Computed values

crystal, symmetry, case, method, work function φ [eV]
NiRh₃Ga₂(101̄0) surface, P3̄m1, "RhGa-terminated, with NiRh beneath", DFT-r2SCAN, 4.5
LaPdO₃(010) surface, Pnma, "LaO-terminated, with O beneath", DFT-r2SCAN, 2.2
NdAuSn(213̄0) surface, P6₃/mmc, "terminated by Au (out of AuSn), with Sn (out of AuSn) and 2 Nd beneath", DFT-r2SCAN, 4.0
SrAgGa(101̄0) surface, P6̄m2, "terminated by half a layer of Sr, with Ag beneath", DFT-r2SCAN, 2.5
TaMo₅(100) surface, C2/m, "terminated by 2 Mo, with TaMo beneath", DFT-r2SCAN, 3.9
MgNi₂Sn₂(001) surface, Pmmn, "Ni-terminated, with Sn beneath", DFT-r2SCAN, 4.2
Al5C3N, P63/mmc, "(10-12) surface, ending in half a plane of Al over Al, half a plane of N, C, half a plane of Al and Al", DFT-r2SCAN, 3.8
calcium tetraboride (CaB₄), P4/mbm, "(110)-oriented surface, B-terminated, with 2 B beneath", DFT-r2SCAN, 4.5
InNb2O6, C2/m, "(20-3) surface, ending in 2 O (out of InO4) over O", DFT-r2SCAN, 5.6
MnCoP(100) surface, Pnma, "Mn-terminated, with Co beneath", DFT-r2SCAN, 3.6
ZrCoIrIn, F-43m, "(111) surface, ending in half a plane of Co over Zr", DFT-r2SCAN, 3.6
CaIn, Pm-3m, "(100) surface, ending in In over Ca", DFT-r2SCAN, 4.1
Sc₃Rh₅B₂(100) surface, P4/mbm, "ScRh-terminated, with Rh beneath", DFT-r2SCAN, 3.3
B2 MnZn(111) surface, Pm3̄m, "terminated by half a layer of Zn, with Mn beneath", DFT-r2SCAN, 4.1
SrPd2Bi2, P4/nmm, "(101) surface, ending in Sr over PdBi", r2SCAN+rVV10, 3.3
PtSnSe(100) surface, Pca2₁, "SnSe-terminated, with 2 Pt beneath", DFT-r2SCAN, 4.8